Calculated properties

compound	space group	functional	result
La2Zn3In2	C2/m	r2SCAN	partial DOS of La 5d states at EF per eV and La atom 0.88; partial DOS of La 4f states at EF per eV and La atom 0.090; partial DOS of Zn 3d states at EF per eV and Zn atom 0.010; partial DOS of In 5s states at EF per eV and In atom 0.020; partial DOS of In 5p states at EF per eV and In atom 0.42
Ta3Al5	Cmmm	r2SCAN	number of 5d electrons per tantalum atom in filled states 4.3; occupied Ta 5d band center relative to the Fermi level -2.54 eV; number of 3p electrons per aluminum atom in filled states 2.1; occupied Al 3p band center relative to the Fermi level -4.12 eV
AgTiF6	P-1	r2SCAN	elastic constant C24 -11.3 GPa; elastic constant C25 -9.5 GPa; elastic constant C26 1.6 GPa; elastic constant C34 9.2 GPa; elastic constant C35 5.7 GPa; elastic constant C36 2.1 GPa
LaScFe2Ge2C	Cm	r2SCAN	net magnetization 0.0 μ_B/atom
KNd2CuS4	Cmcm	r2SCAN	hole mass along the a-axis 0.60 m_0; m*h,∥c 1.8 m_0; hole effective mass along the b axis 6.4 m_0
CaPu(BO3)2	R-3	r2SCAN	absolute local spin moment on Pu including SOC 3.44 Bohr magnetons; total spin moment M_spin with spin–orbit coupling (SOC) 3.85 μB per formula unit
CaPdSn	P-62m	r2SCAN	mean atomic volume 22 Å³/atom
Y2SnAs	R-3m	r²SCAN+rVV10	avg. Bader vol. (Y) 16.6 Å3; avg. Bader vol. (Sn) 40.8 Å3; avg. Bader vol. (As) 33.0 Å3
TiNbMoAl	P4mm	r2SCAN	elastic constant C11 275 GPa; elastic constant C12 111 GPa; elastic constant C13 115 GPa; elastic constant C33 229 GPa; elastic constant C44 77.3 GPa; elastic constant C66 86.1 GPa
GdYO2S	P3m1	r2SCAN	EFG tensor eigenvalue Vzz for Gd 1.56 ×10²¹ V/m²; Gd quadrupolar asymmetry parameter ηQ 0.01; unsigned quadrupole coupling constant (QCC) of Gd 48.0 MHz; maximum gadolinium nuclear quadrupole resonance (NQR) frequency 24.0 MHz; EFG tensor eigenvalue Vzz for Y 0.94 ×10²¹ V/m²; Y quadrupolar asymmetry parameter ηQ 0.00
RbMnH3	P63/mmc	r2SCAN	unsigned quadrupole coupling constant (QCC) of Mn 29.0 MHz; maximum manganese nuclear quadrupole resonance (NQR) frequency 8.69 MHz; EFG tensor eigenvalue Vzz for H -0.28 ×10²¹ V/m²; H quadrupolar asymmetry parameter ηQ 0.17; unsigned quadrupole coupling constant (QCC) of H 0.019 MHz; maximum hydrogen nuclear quadrupole resonance (NQR) frequency 0.015 MHz
Ba5Sn2As6	Pbam	r²SCAN+rVV10	n-type DOS effective mass 0.19 m_0; effective density of states in the conduction band at 300 K 2.1e+18 per cm³; CB1–CB2 separation 0.25 eV; valence-band hole effective mass 0.57 m_0; valence-band density-of-states effective mass 1.6 m_0; Nv at 300 K 5.3e+19 per cm³
AuTe2F	Cm	r²SCAN+rVV10	avg. Bader vol. (Au) 24.6 Å3; avg. Bader vol. (Te) 28.8 Å3; avg. Bader vol. (F) 15.6 Å3
K2MgI2Br2	C2/m	r²SCAN+rVV10	conduction-band effective mass 0.34 m_0
NaLiCu2I4	I-42m	r²SCAN+rVV10 shifted to the HSE06 gap	refractive index for 589 nm light polarised normal to the c axis 2.06; index of refraction along c at a wavelength of 589 nm 2.01
La3ONSe2	C2/m	r²SCAN shifted to the HSE06 gap	refractive index at 589 nm at 15° to the c axis 2.54; nb(589 nm) 2.57; RI at 589 nm (vibration direction 20° from a) 2.60